Calculated properties

Calculations on corundum (Al$_2$O$_3$) (temperature: 600) with r2SCAN yield a c-axis lattice thermal conductivity at 600 K from the Boltzmann transport equation with r2SCAN of 16.61 W m⁻¹ K⁻¹. With r2SCAN, we obtain for BaNdMgTaO$_6$ in P2$_1$ (temperature: 600) a c-axis lattice thermal conductivity at 600 K from the Boltzmann transport equation with r2SCAN of 1.98 W m⁻¹ K⁻¹.